| formula | symmetry | case | theory | remark | result |
|---|---|---|---|---|---|
| gaseous GaBr3(PMe3) | - | name: tribromo(trimethylphosphine)gallium | binary-encounter-Bethe (BEB) theory on Hartree-Fock orbitals with an ωB97M-V threshold | not checked against measurements | Maxwellian EII rate coefficient at kT_e = 2 eV 7.5e-16 m³/s; Maxwellian EII rate coefficient at kT_e = 3 eV 6.1e-15 m³/s; Maxwellian EII rate coefficient at kT_e = 5 eV 3.9e-14 m³/s; Maxwellian EII rate coefficient at kT_e = 10 eV 1.9e-13 m³/s |
| zinc-blende GeSi | F-43m | interstitial Na, in the growth that favours it most, with chemical potentials relative to the elements of -0.42 eV for Na | r2SCAN with HSE06 band edges | a lower state may be missing; not checked against measurements | ΔE_f(q = +1) with the Fermi energy at the VBM 1.27 eV; formation energy (E_F = E_g/2) 1.81 eV |
| amorphous indium gallium zinc oxide with an atomic ratio of In:Ga:Zn = 2:2:1 | - | Ga atom (bonded to 4 O at 1.83 to 1.88 Å), defect-free, quenched sample 5 | LAK on r2SCAN geometries | such values missed their lab check; a learned potential made the glass | C_Q(⁷¹Ga) 19.3 MHz |
| second transition state in the aqueous cleavage of the Si-O bond of Si(CH=CH2)(OH)2-OSiH3 (a cluster model of a low-k film or a silane's monolayer) by water | - | 3 further explicit waters, in pure water, associative path; at this point: Si-O breaks and H transfer | B3LYP-D4/C-PCM | - | Si(central)–O(leaving) bond length 1.913 Å; imaginary frequency magnitude 547 cm^-1 |
| atomic I adsorbed on Si-terminated TaSi2(10-12) precovered with 6.5 I per nm² | - | 1.53 nm² cell | RPBE//rev-vdW-DF2 | the same calculation in rev-vdW-DF2 missed its lab check on clean surfaces; the surface itself rearranges; the search may have missed a lower arrangement of the layer | change in adsorption energy relative to the clean surface (positive = weaker binding) 1.78 eV |
| Si(001)-(2×1), bare except at the reaction site | - | reaction BH2* → BH* + H* (decomposition of an adsorbed fragment; the group's H moves to a surface Si atom that is three or more bonds from its site, and its B atom bonds to a surface Si atom that is two bonds from its site) at the two atoms of one dimer (Si-BH2 and Si-H), 2.36 nm² cell | transition-state theory on rev-vdW-DF2//r2SCAN+rVV10 | r2SCAN+rVV10 missed its lab check on barriers; a bare dimer is flat rather than buckled in some state; a spin crossing wasn't calculated; a structure isn't fully relaxed; its electronic state is in doubt; the surface rearranged as it relaxed | log10 of k in 1/s for the activated step at a temperature of 400 °C 0.6; log10 of k in 1/s for the activated step at a temperature of 600 °C 3.6; log10 of k in 1/s for the activated step at a temperature of 800 °C 5.5; log10 of k in 1/s for the activated step at a temperature of 1000 °C 6.7 |
| gaseous ZrCp(OH)3 | - | name: (cyclopentadienyl)trihydroxozirconium | binary-encounter-Bethe (BEB) theory on Hartree-Fock orbitals with an ωB97M-V threshold | not checked against measurements; Hartree-Fock's electronic state may differ from DFT's | Maxwellian EII rate coefficient at kT_e = 2 eV 5.3e-16 m³/s; Maxwellian EII rate coefficient at kT_e = 3 eV 3.9e-15 m³/s; Maxwellian EII rate coefficient at kT_e = 5 eV 2.4e-14 m³/s; Maxwellian EII rate coefficient at kT_e = 10 eV 1.3e-13 m³/s |
| Ga(NO2)(H2O)5²⁺ (aq) | - | octahedral, singlet, ligand bound by 1 O; ligand, in any protonation state: nitrite | ωB97M-V/SMD//B3LYP-D4 with no outer waters | - | WBI between Ga and the ligand's donor O 0.47; smallest Wiberg bond order among the Ga–OH2 bonds 0.38; max. WBI(Ga–OH2) 0.40 |
| aluminium nitride (AlN) | - | interstitial Cl atom, charge +1, no free-carrier scattering, 1e20 defects/cm³, averaged over directions | PBEsol (partly with r2SCAN force constants) + T-matrix and Boltzmann transport | the same calculation in r2SCAN missed its lab check on dopants that give free carriers; the defect's scattering is probably a little low | relative decrease in lattice thermal conductivity κ_L at 300 K 60 %; added lattice thermal resistivity Δ(1/κ_L) at 300 K 4.7 m K/kW |
| amorphous Si3N4, surface groups: 4.3 NH2/nm² + 4.3 NH/nm² | - | H2 adsorbed on a full inhibitor layer of hexafluoroacetylacetone (enol) (bound by Hhfac + NH2* → C5HO2F6* + NH3; 1.7 per nm²), 1.16 nm² cell | r2SCAN+rVV10 | one patch of a glass that a learned potential made; the slab has a lower form | adsorption-induced change in cell dipole moment, positive with the positive end outward 0.01 e Å; zero-point vibrational energy correction to E_ads 0.04 eV; adsorption entropy from harmonic vibrational frequencies at 250 °C and 1 bar -58 J/(mol K) |
| reaction Mo((CH3)3CN)2(N(CH3)2)2(NH2)* → Mo((CH3)3CN)2(HN(CH3)2)(N(CH3)2)(NH)* on Mo/N-terminated β-Mo2N(001) | - | - | harmonic transition-state theory on optB88-vdW//rev-vdW-DF2 | the same calculation in rev-vdW-DF2 missed its lab check on barriers; the program warned about an electronic state; a much lower path may exist | log10 of the forward rate constant in s⁻¹ at 200 °C -7.4; log10 of the forward rate constant in s⁻¹ at 300 °C -3.6; log10 of the forward rate constant in s⁻¹ at 400 °C -0.9; decadic logarithm of the backward rate coefficient in s⁻¹ at 300 °C -2.4 |
| an isolated pair of neutral Rb and I atoms | - | lowest electronic state found, relative to the separate atoms | scalar-relativistic ωB97M-V | not checked against measurements | potential energy of interaction with the atoms 1.3 Å apart 87.39 eV; potential energy of interaction with the atoms 1.4 Å apart 61.70 eV; potential energy of interaction with the atoms 1.5 Å apart 43.91 eV; potential energy of interaction with the atoms 1.6 Å apart 31.63 eV; potential energy of interaction with the atoms 1.8 Å apart 16.31 eV; potential energy of interaction with the atoms 2 Å apart 7.366 eV |